[r2SCAN+rVV10] tetragonal SrTiO₃(001) surface with TiO₂ termination, bare to begin with, plus 14.9 adsorbed HCl per nm², 1.21 nm² surface cell (remark: a rebuilt layer, which a real surface needn't reach; from a provisional projection): mean ICOHP of the intact back bonds to Sr, Ti before the modification (lifted surface O bonded to 1 H of the added atoms) = -4.24 eV, mean ICOHP of the intact back bonds to Sr, Ti after the modification (lifted surface O bonded to 1 H of the added atoms) = -2.99 eV
[r2SCAN on r2SCAN+rVV10 geometries] Ir(111) slab with a p(2×2) array of O adatoms in threefold fcc positions (¼ monolayer), surface Ir atom (bonded to O and 9 Ir, and to In of the adsorbate; 1.2 Å below the adsorbate-free surface's top heavy atom; one of 3 alike) beside intact adsorbed InCl3, areal coverage of 0.98 per square nanometer (remark: partly dissociated, with a bond stretched by over 18%): ground-state partial charge on Ir from Bader analysis = 0.12 e, Ir Bader charge (core-hole state, incl. hole charge) = -0.03 e
[HSE06] rock-salt magnesium oxide, nearest-neighbor B_Mg–Ti_Mg pair, global-minimum configuration found for each charge state (remark: the supercell may bias an open shell's anisotropy; not checked against measurements): (dE_f/dε_∥)_min over orientations, (001) biaxial strain, tension positive, q = +1, EF = E_VBM = -101 meV/%, maximum dE_f/dε over defect orientations for biaxial tensile strain in the (001) plane, q = +1, EF at the VBM = -88 meV/%, lowest slope of formation energy vs. tensile strain among defect orientations, uniaxial stress along [110], charge +1, Fermi level at the valence band maximum = -74 meV/%, strain coefficient of the formation energy (tension positive) for uniaxial loading along [110] with free lateral relaxation, most positive over orientations, charge +1, Fermi level at EV = -10 meV/%
[HSE06 on r2SCAN+rVV10 geometries] Zn/Hf co-substituted wurtzite AlN with cation-site fractions of 8.33% Zn and 8.33% Hf, (0001) film, εxx = εyy = -1%, single SQS cell (Al₄₀Zn₄Hf₄N₄₈), lowest unconstrained switching pathway found, 48 f.u. switched: theoretical VBM–CBM gap (at the transition state) = 3.72 eV
[optB88-vdW//rev-vdW-DF2] the reaction Al(CH3)3* → Al(CH3)2* + CH3* on Al/Rh-terminated RhAl(110) precovered with 5.9 Cl per nm², 1.01 nm² cell (remark: the same calculation in rev-vdW-DF2 missed its lab check on clean surfaces' barriers; the layer rearranges into a higher form than its reference, and a lower one may exist; the clean surface's value is doubtful): change in transition-state energy from the clean surface, with both energies relative to the gas = 0.66 eV
[r²SCAN] C substituting for Si at the Σ5 (210)[001] symmetric tilt grain boundary in diamond-cubic Si, substituting for Si 3.6 Å from the boundary plane, charge 0, one solute atom per 0.99 nm² (remark: not checked against measurements): segregation energy from substitutional solution in bulk silicon (negative when the solute is bound) = 0.11 eV
[HSE06-D3(BJ)//r2SCAN+rVV10] otherwise bare AlN(11-20) surface, reaction NH3(g) + Cl* → NH2* + HCl(g) (exchange with a surface group; the molecule's H atom bonds to the surface group's Cl atom, and the rest of the molecule stays on the surface) at a surface Al atom, next to one H-capped N atom, supercell area 1.07 nm² (remark: not checked against measurements; a lower path may exist; no saddle was found): intrinsic activation energy (adsorbed state to transition state) = 2.86 eV
[r2SCAN+rVV10] chlorinated monoclinic HfO₂(-111), with 2.3 terminal Cl and 6.9 bridging Cl per nm², etch step *HfCl2 + *O + HF(g) + HF(g) → *HfCl2-F + *O-H + HF(g), where F is shared with Hf (HF splitting its H-F bond over HfCl2 and O, with a second HF as the proton's relay), at a site where one Hf atom starts bonded to O at 1.98, O at 2.03, O at 2.06, O at 2.17, O at 2.31, Cl at 2.42, Cl at 2.73 Å, 1.31 nm² cell (remark: includes the strain of a crowded layer): Bader charge of the reacting Hf at the TS = 2.66 e, Bader charge of the reacting O at the TS = -1.36 e
[transition-state theory on r2SCAN+rVV10] a single W adatom on Ta(110) with W in a quarter of its top layer (remark: not checked against measurements; the added element's arrangement is assumed): hopping rate per path in the easiest direction at 25 °C = 3.9e-13 s⁻¹, hopping rate per path in the easiest direction at 100 °C = 3.8e-08 s⁻¹, hopping rate per path in the easiest direction at 250 °C = 0.018 s⁻¹, hopping rate per path in the easiest direction at 400 °C = 25 s⁻¹
[LDA] rutile-phase TiO₂ with 1 substitutional Ce on the Ti sublattice per 16-formula-unit supercell, stress-free, space group Fmm2, the ideal rutile cell's axes a ≤ b (remark: not checked against measurements; the rutile cell can't hold a distortion that may lower it; its symmetry isn't settled): a-axis length = 4.573 Å, unit cell parameter b = 4.573 Å, c-axis lattice constant = 2.967 Å, volume per formula unit = 31.02 Å3, maximum lattice angle deviation from 90° = 0.4 deg
[PBEsol on r2SCAN geometries] Sb interstitial in a-W₂C, seeded in the largest open-volume sites and relaxed, site-averaged (remark: the same calculation in r2SCAN missed its lab check; a learned potential made the glass; other atoms move most in some hops; single hops understate the barrier to diffusion): minimum migration energy for one hop = 2.43 eV
[r2SCAN+rVV10] (001)-oriented polar orthorhombic Hf₀.₅Zr₀.₅O₂ film (space group Pca2_1) between two short-circuited RuAl(110) electrodes, 8 cation planes thick, ordered alloy, CsCl-type RuAl strained to fit the film, abrupt single-domain model, polarization counted from cubic fluorite, with 1/2 O removed and 1/2 F added for each outermost cation at its top interface, polarized toward the top interface, planes counted from the interface that the polarization points away from (remark: not checked against measurements): local density of states at the Fermi energy in cation plane 7 = 0.0046 per eV per cation, local density of states at the Fermi energy in cation plane 8 = 0.11 per eV per cation
[r2SCAN+rVV10//rev-vdW-DF2] reaction WCl5(g) + 5/2 H2(g) → W(s) + 5 HCl(g) (remark: this method missed its lab check, putting depositions too far uphill): E_elec(products) − E_elec(reactants) = 0.76 eV, Gibbs reaction energy at 200 °C, all gases at 1 bar each = -0.25 eV, Gibbs reaction energy at 300 °C, all gases at 1 bar each = -0.45 eV, Gibbs reaction energy at 400 °C, all gases at 1 bar each = -0.66 eV
[HSE06] cubic gallium arsenide, nearest-neighbor Se_As–Hᵢ pair, charge +1, spin 1/2, about C3v symmetry, nucleus: Ga with 4 As at 2.44 to 2.45 Å, 5.86 Å from the atom with the most spin, mean of 3 alike (remark: this charge is never the stable one; the isotropic part lacks core polarization): smallest-magnitude principal value of the ⁶⁹Ga hyperfine tensor = 24.3 MHz, ⁶⁹Ga A-tensor eigenvalue of intermediate magnitude = 24.4 MHz, largest-magnitude principal value of the ⁶⁹Ga hyperfine tensor = 30.5 MHz
[r2SCAN+rVV10] beryllium and hafnium co-doped zinc blende AlN, 8.33 at.% Be and 8.33 at.% Hf on the cation sublattice, fully relaxed Al₄₀Be₄Hf₄N₄₈ supercell, one special quasi-random structure: cell volume normalised by the number of cation sites = 21.10 Å3
[r2SCAN + a Boltzmann size-effect model] CaNiIn4 (space group Cmcm), (110) top surface, current in that plane and perpendicular to [001], single crystal with fully diffuse surfaces (remark: not checked against measurements; its bulk resistivity comes from a calculation that missed its lab check): film resistivity ρ at t = 5 nm, T = 295 K = 42.5 μΩ-cm, film resistivity ρ at t = 10 nm, T = 295 K = 31.8 μΩ-cm, film resistivity ρ at t = 20 nm, T = 295 K = 26.0 μΩ-cm